rev-vdW-DF2 run on reaction Cu(acac)2* → Cu(acac)* + acac* on Al-terminated θ-CuAl2(001), acac: acetylacetonate (remark: this method puts whole depositions too far uphill; the surface itself rearranges) finished: ΔE of reaction with adsorbates at infinite separation = -1.49 eV
harmonic transition-state theory on rev-vdW-DF2 run on (CH3)3CNH2* → CH3C(CH2)(CH3)NH2* + H* on Ru(0001) at an hfac precoverage of 1.3 nm⁻², 1.59 nm² cell, hfac: hexafluoroacetylacetonate (remark: this method missed its lab check on clean surfaces' barriers; any barrier to entering the layer is left out; may be too fast, as any rise to the separated fragments isn't counted) finished: log10 of the reactive sticking probability at 300 °C, assuming no blocking by the layer = 0.0
r2SCAN run on O vacancy holding one H in amorphous In-Sn oxide (In:Sn = 5:1), q = +1, d(H–In) = 1.93 Å, 2.14 Å, d_min(H···O) = 2.56 Å (remark: a learned potential made the glass; this method's wavenumbers just missed their lab check) finished: largest harmonic wavenumber of the hydrogen vibrations = 1214 cm⁻¹, Bader net charge on hydrogen = -0.50 e
HSE06 run on amorphous In-Ga-Zn oxide (In:Ga:Zn = 2:3:1), O vacancy with one H 3.0 Å away (charge 0; as H on metal; the missing O was bonded to 2 In, 1 Ga and 1 Zn; the metals nearest to the vacant site are In at 1.9 Å, In at 2.0 Å, In at 2.6 Å, In at 2.9 Å and In at 3.4 Å) (remark: not checked against measurements; a learned potential made the glass; the structure isn't a minimum in HSE06) finished: energy relative to the average of the two neighboring charge states (positive if this form is never stable) = 1.44 eV
r2SCAN run on monoclinic hafnium(IV) oxide, complex of a substitutional lanthanum impurity at the hafnium site and a substitutional zirconium impurity at the hafnium site, in the q = -1 charge state (remark: such values missed their lab check, which had only other elements; the frozen core may make Hf's shifts 10 to 20% too large) finished: initial-state chemical shift of the hafnium 4f binding energy for one atom 2.8 Å from the centre of the defect, referenced to the perfect lattice = -0.28 eV, initial-state chemical shift of the hafnium 4f binding energy for one atom 3.2 Å from the centre of the defect, referenced to the perfect lattice = -0.33 eV
HSE06 run on Ta on W's site in free-standing monolayer WS2 (2H) under 2% biaxial compression (remark: depends on the cell's size; such values missed their lab check) finished: acceptor level (0/-1) above E_v = 0.58 eV, acceptor level (0/-1) below E_c = 1.97 eV, defect level ε(0/-1) with respect to the vacuum level = -5.45 eV
r2SCAN run on Ga on Al's site near the interface of amorphous Al2O3 on amorphous InGa3Zn2O8, 0.3 Å into the amorphous Al2O3 from interface 2, at a site bonded to 4 O (remark: one site in one model; one charge is only metastable; the glass itself may hold the carrier; involves a charge at which the stack's own anions bond to each other; the same calculation in HSE06 missed its lab check) finished: (+2/+1) charge transition level above the VBM of amorphous InGa3Zn2O8 = 0.15 eV, (+2/0) charge transition level above the VBM of amorphous InGa3Zn2O8 = 0.11 eV
r2SCAN+rVV10 run on layered hexagonal (held flat) GaN with Zn on 37.5% of the cation sites and Mo on 12.5% of the cation sites, stress-free, one quasi-random Ga24Zn18Mo6N48 cell (remark: not checked against measurements; a structure wasn't relaxed in its final electronic state; a structure has almost no gap, so the k-mesh may be too coarse; an electronic state is unsure) finished: energy above the wurtzite phase = 215.8 meV per formula unit
optB88-vdW on rev-vdW-DF2 geometries run on unpassivated tetragonal W2N(001) slab with the β-Mo2N structure, ordered monolayer of the phosphonic acid C18H39O3P (R-PO(OH)2 → RPO3H* + ½ H2, R = octadecyl), molecules packed at 3.64 per nm², 2 to a cell (remark: this kind of calculation missed its lab check; such changes were mostly too negative; noisy by about 0.05 eV) finished: change in work function after coating (Δφ) = -1.92 eV
r2SCAN ΔSCF on r2SCAN+rVV10 geometries run on bare monoclinic-phase ZrO2 (-111) substrate, Br atom (in Br3Si; bonded to Si; one of 2 alike) of reacted SiBr4 (split into Br3Si (on O and Zr) and Br (on Zr)), adsorption density 0.75 nm⁻² (remark: its lab check passed, but had no case like this; other products may be lower) finished: E_B(Br 3d5/2) (adsorbate-free surface E_vac = 0, calibrated to one experimental line) = 75.75 eV
rev-vdW-DF2 run on bare Mo(110) surface, band of the up-and-down vibration of H bonded to three Mo (mixed with the in-plane vibration of H bonded to three Mo; one mode per cell) at the reacting site before the step Me* + H* → CH4 (earlier: CH4 dissociates at a bond to H), cell area 1.1 nm² (remark: such values missed their lab check in r2SCAN+rVV10) finished: harmonic wavenumber = 1126 cm⁻¹
r2SCAN-D4//ωB97X-D3(BJ) run on WO2Cl···SiCl4 product complex formed by gas-phase abstraction from WO2Cl2 by SiCl3, multiplicity = 2 (remark: not checked against measurements; strong spin-orbit coupling is left out) finished: enthalpy change from the free reactants at 298 K = -2.9 kJ mol⁻¹
r2SCAN on r2SCAN+rVV10 geometries run on bare C54-TiSi2(001), F atom (bonded to Si and Ti of the surface) of reacted SF4 (split into S (on Si and Ti), 3 × F (on Ti) and F (on Si and Ti)), coverage 0.64 per nm² (remark: the thin slab distorts; the surface is metastable, as it has a lower form; other products may be lower) finished: ground-state QTAIM charge of F = -0.88 e, Bader charge of F with the core hole (hole charge included) = -0.12 e, adsorbate Bader electron gain in the core-hole state (overstates charge transfer) = 0.29
PBEsol ΔSCF on HSE06 geometries run on amorphous Al2O3 on amorphous SiO2, Si atom (bonded to 4 O at 1.56 to 1.77 Å; 2.6 Å from the defect's centre; 3.9 Å into the amorphous SiO2 from the interface) at an O vacancy (charge +2; 4.8 Å into the amorphous SiO2 from the interface) in a stack (remark: atoms' shifts narrowly missed their lab check; one small model of the interface; atoms move off their sites; the frozen core made Si's shifts 12% too large in test molecules) finished: Si 2p chemical shift relative to the same atom in the absence of the defect = 1.69 eV, Si 2p binding-energy shift excluding final-state screening, vs. the same atom with no defect = 1.79 eV, ΔE_B^final(Si 2p), screening term only, vs. the same atom without the defect = -0.10 eV
r2SCAN+rVV10 run on LaCl3 surface with (10-10) orientation, reaction La(NMe2)2* + Cl* → La vacancy + LaCl(NMe2)2(g) at a top La atom (originally bonded to 8 Cl), 1.96 nm² surface cell (remark: not checked against measurements) finished: energy to desorb the etch product = 4.68 eV
binary-encounter-Bethe (BEB) theory on G0W0 levels//ωB97X-D3(BJ) run on gaseous CrO2(OH)(OiPr), name: hydroxo(isopropoxo)dioxochromium (remark: not checked against measurements) finished: total electron ionization cross section at 12 eV = 0.123 Å², total electron ionization cross section at 15 eV = 1.40 Å², total electron ionization cross section at 20 eV = 5.09 Å², total electron ionization cross section at 30 eV = 10.8 Å², total electron ionization cross section at 50 eV = 16.2 Å², total electron ionization cross section at 70 eV = 18.0 Å²
HSE06-D3(BJ)//r2SCAN+rVV10 run on amorphous SiO2 with 1.4 free OH per nm², etch step (*O)Si(OH)3 + H2O(g) → *OH + Si(OH)4(g) (H2O breaking the last Si-O back bond; once the site has reacted with 2 H2O), at the Si that starts bonded to O at 1.62, O at 1.63, O at 1.63 and O at 1.64 Å, whose 1.64 Å bond breaks, 1.45 nm² cell (remark: one patch of a glass that a learned potential made; one site of one small amorphous model; the surface is metastable, as it has a lower form) finished: computed band gap of the thin slab before the reaction step, including surface states = 7.07 eV, vacuum-aligned HOMO level of the starting slab = -9.01 eV, slab LUMO energy vs. vacuum before the reaction step = -1.94 eV, computed thin-slab bandgap (transition state, surface states included) = 6.69 eV, computed thin-slab band gap including surface states after the reaction step and removal of any gaseous product = 7.02 eV, E_HOMO of the reacted slab (E_vac = 0, any gas product removed) = -8.66 eV
ωB97M-V/SMD//B3LYP-D4 run on the second transition state in the aqueous oxidation of the Si-Si bond of SiH(OSiH3)(SiH3)-SiH3 (a cluster model of silicon's native oxide) by H2O2 with HF, 3 further explicit waters, etchant at 1 mol/L, its parts already together, multistep oxidation; at this point: Si-O forms, Si-Si breaks, O-O breaks and 2 H transfers finished: bond order (Wiberg) of the Si–Si linkage to the departing fragment = 0.73, IAO charge on the central Si atom = 0.87 e, IAO partial charge of the leaving silicon atom = 0.33 e
transition-state theory on r2SCAN+rVV10 run on single iron adatom at an A-type step, with its square microfacet, on Re(0001) (remark: this method missed its lab check on barriers) finished: adatom jump rate per path on the terrace at 25 °C = 1.9e+08 s⁻¹, adatom jump rate per path on the terrace at 100 °C = 1.3e+09 s⁻¹, adatom jump rate per path on the terrace at 250 °C = 1.2e+10 s⁻¹, adatom jump rate per path on the terrace at 400 °C = 4e+10 s⁻¹
r2SCAN on r2SCAN+rVV10 geometries run on amorphous phase of Hf2Si2O5N2, reaction Hf-O + NH3 → Hf-NH2 + H-O of one molecule with one Hf-O bond, lowest value found among bonds of this type (remark: barely checked against measurements; a learned potential made the glass; probably about 0.2 eV too low, to judge by coupled cluster on molecules; the search is unsure in glasses with a metal; includes a lasting rearrangement of the glass) finished: barrier height ΔE‡ relative to the infinitely separated molecule and glass = 0.00 eV
r2SCAN run on wurtzite beryllium monoxide (P6_3mc), migration of the helium interstitial, path: the lowest for long-range travel along one line, charge 0 (remark: not checked against measurements) finished: ΔP_min, lowest principal value of the transition-state elastic dipole tensor less the orientational average of the ground-state one (P > 0 for expansion) = -5.1 eV, second-largest eigenvalue of the migration dipole tensor P_sad − ⟨P_gs⟩, ground state averaged over its orientations, positive sign for dilation = 7.1 eV, ΔP_max, largest principal elastic dipole of the transition state after subtracting the orientation-averaged ground-state dipole (positive for dilatation of the crystal) = 7.1 eV
DD-r2SCAN run on α-aluminum(III) oxide (R-3c), complex of a substitutional zinc impurity at the aluminum site and interstitial copper, minimum-energy configuration at every charge state (remark: the supercell may bias an open shell's anisotropy; not checked against measurements) finished: rate of change of the formation energy with equibiaxial tensile strain in (001), charge +1, Fermi level at the top of the valence band = -143 meV/%, minimum ∂E_form/∂ε over orientations, uniaxial tension along [100] with lateral relaxation, charge state +1, Fermi level at E_v = -65 meV/%, strain coefficient of the formation energy (tension positive) for uniaxial loading along [100] with free lateral relaxation, most positive over orientations, charge +1, Fermi level at E_V = -24 meV/%
HSE06 run on 3C-SiC (F-43m), Fe on Si's site, 3C polytype, charge +2, spin 1, about Td symmetry, nucleus: Fe with 4 C at 1.91 Å, part of the defect and with the most spin (remark: transition-metal guests' couplings missed their lab check; may be spin-contaminated; the orbital term is left out, and may be large) finished: A_iso(⁵⁷Fe) = -7.30 MHz, anisotropic ⁵⁷Fe hyperfine coupling constant b (A∥ = a + 2b) = 0.00 MHz
PBEsol ΔSCF on r2SCAN+rVV10 geometries run on hydroxylated (0001) surface of wurtzite ZnO with 5.6 bridging OH groups per nm², surface O atom (bonded to 3 Zn, and to In of the adsorbate; level with the adsorbate-free surface's top heavy atom; one of 2 alike) beside the adsorbed product of the step O-H* + O-InMe2* → (O)2InMe* + CH4 (earlier: InMe3 binds at O-H and loses Me as CH4), adsorption density 0.92 nm⁻² (remark: its lab check passed, but had no case like this; the slab has an unscreened polarization field; the slab's own field lowers the top's lines by roughly 0.2 eV against the substrate's; the product may have lower forms) finished: E_B(O 1s) (adsorbate-free surface E_vac = 0, calibrated to one experimental line) = 532.54 eV, O 1s BE shift from the substrate signal = -0.99 eV